Mg6IrPd2 [P-3m1], neutral Mg vacancy (next to 1 Ir, 3 Mg and 3 Pd), 36-atom cell, from the pure elements
functional: MACE-MPA-0 (machine-learned potential)
ΔEf: 0.66 eV